First-principles data

r²SCAN gives WFe3 (Immm) a magnitude of the spin contribution to the tungsten magnetic moment in the presence of SOC of 0.49 Bohr magnetons and a total spin magnetization with SOC of 6.20 μB per formula unit.
r²SCAN predicts that RaPtCm2O5 (P4/mbm) has a Cm spin moment magnitude (with SOC) of 6.16 Bohr magnetons.
r2SCAN+rVV10 gives LiPbNpCl₆ (P3̄1c, no. 163) a magnitude of the spin contribution to the neptunium magnetic moment in the presence of SOC of 3.55 Bohr magnetons.
r2SCAN+rVV10 gives Na₂U₂HfSe₆ (C2/m, no. 12) a magnitude of the spin contribution to the uranium magnetic moment in the presence of SOC of 2.41 Bohr magnetons, a magnitude of the spin contribution to the hafnium magnetic moment in the presence of SOC of 0.16 Bohr magnetons and a total spin magnetization with SOC of 5.77 μB per formula unit.
r2SCAN+U gives Gd₃UO₄Cl₄ (Pmm2, no. 25) a magnitude of the spin contribution to the gadolinium magnetic moment in the presence of SOC of 6.81 Bohr magnetons and a magnitude of the spin contribution to the uranium magnetic moment in the presence of SOC of 2.31 Bohr magnetons.
r²SCAN gives Co₂Ta₁₁Se₈ (Pnnm, no. 58) a magnitude of the spin contribution to the cobalt magnetic moment in the presence of SOC of 1.26 Bohr magnetons.
r2SCAN+U predicts that PbGa₂UBr₈ (P2/m, no. 10) has a magnitude of the spin contribution to the uranium magnetic moment in the presence of SOC of 1.86 Bohr magnetons and a total spin magnetization with SOC of 1.91 μB per formula unit.
r2SCAN+U gives Tl3CdNp2O9 (P-3m1) a magnitude of the spin contribution to the neptunium magnetic moment in the presence of SOC of 0.99 Bohr magnetons.
r²SCAN predicts that FePdPt₄P (P4/mmm, no. 123) has a magnitude of the spin contribution to the iron magnetic moment in the presence of SOC of 3.68 Bohr magnetons.
r²SCAN gives CmCoH₆ (R3̄m, no. 166) a Cm spin moment magnitude (with SOC) of 6.29 Bohr magnetons and a total spin magnetization with SOC of 6.83 μB per formula unit.
r²SCAN gives Co₂RhPt₉ (P4/mmm, no. 123) a magnitude of the spin contribution to the cobalt magnetic moment in the presence of SOC of 2.31 Bohr magnetons and a magnitude of the spin contribution to the rhodium magnetic moment in the presence of SOC of 0.71 Bohr magnetons.
r²SCAN predicts that PuWB3 (P21/m) has a magnitude of the spin contribution to the plutonium magnetic moment in the presence of SOC of 4.10 Bohr magnetons.
r²SCAN predicts that Fr₂TcF₆ (Fm3̄m, no. 225) has a magnitude of the spin contribution to the technetium magnetic moment in the presence of SOC of 1.72 Bohr magnetons and a total spin magnetization with SOC of 3.00 μB per formula unit.
r²SCAN gives Ba₄Ru₃OsO₁₂ (R3̄m, no. 166) a magnitude of the spin contribution to the osmium magnetic moment in the presence of SOC of 0.95 Bohr magnetons.
r2SCAN+U gives Ba3CeNp2O9 (P-3m1) a magnitude of the spin contribution to the neptunium magnetic moment in the presence of SOC of 2.43 Bohr magnetons.
r2SCAN+U predicts that Cs₂TlWF₆ (Fm3̄m, no. 225) has a magnitude of the spin contribution to the tungsten magnetic moment in the presence of SOC of 1.48 Bohr magnetons and a total spin magnetization with SOC of 2.96 μB per formula unit.